* amorphous ZrO$_{2}$/crystalline V$_{3}$YN$_{4}$ interface: r²SCAN (remark: a learned potential made the glass; this method failed its lab check) EWF 3.670 eV
* TiAl(101) on ZrO2(001) (tetragonal zirconia structure): r²SCAN+rVV10 (remark: this method failed a lab check: a work of adhesion's change between two substrates) interfacial cleavage energy 1.98 J/m², work of adhesion (limited to the metal's work of cohesion) 1.98 J/m², Young's contact angle 92 deg
* PbFCl-type LaSF(001) grown on chalcopyrite MgGeAs$_{2}$(100): r²SCAN+rVV10 with HSE06 band edges barrier height for holes going from the film to the substrate -2.15 eV, barrier height for electrons going from the substrate to the film -1.31 eV
* P63/mmc MgMoN2(0001) on I41/amd TbPO4(110): r²SCAN+rVV10 work of separation (WoS) 1.14 J/m², minimum atom–atom distance between film and substrate 1.99 angstrom, interface dipole 1.12 eV
* L12 CuAu$_{3}$(110)/monoclinic Ta$_{2}$Te$_{3}$(20$\bar{1}$) junction: r²SCAN+rVV10 work of separation (WoS) 0.99 J/m², minimum atom–atom distance between film and substrate 2.67 angstrom, CPD 0.08 eV
* monolayer MoS2 on Mo(110): r²SCAN+rVV10 with HSE06 band edges (remark: this method failed a lab check: a barrier's change between two contacts, against spectra) n-type barrier height 0.715 eV, p-type barrier height 1.362 eV
* MoSi$_{2}$(110) (molybdenum disilicide structure) covered by Bi(0001): r²SCAN+rVV10 interfacial cleavage energy 1.08 J/m², work of adhesion (limited to the metal's work of cohesion) 0.62 J/m², Young's contact angle 0 deg, interfacial separation 2.59 angstrom
* monoclinic As$_{2}$Se$_{3}$(010) grown on cubic Ar(110): r²SCAN+rVV10 with HSE06 band edges barrier height for holes going from the film to the substrate 5.36 eV, barrier height for electrons going from the substrate to the film -3.08 eV
* amorphous SiO$_{2}$/Tc$_{3}$Mo interface: r²SCAN (remark: a learned potential made the glass) EWF 4.286 eV, vacuum work function of the electrode cleaved from the insulator 4.135 eV
* Fm-3m Pt(110) on P21/c Ca3WO6(010): r²SCAN+rVV10 with HSE06 band edges (remark: this method failed a lab check: a barrier's change between two metals on one substrate) n-type barrier height 1.66 eV, p-type barrier height 2.96 eV
* amorphous HfO$_{2}$/crystalline Os$_{3}$Zr interface, interfacial oxygen 2 nm⁻²: r²SCAN (remark: a learned potential made the glass) vacuum work function of the electrode cleaved from the insulator 4.604 eV, work per unit area to separate the interface without relaxation 3.786 J/m²
* In0.1875Al0.6875Ga0.125N/GaN on ZnO(0001): HSE06+SOC (remark: this method failed a lab check: barrier for holes) barrier height for holes going from the first layer to the second layer -0.368 eV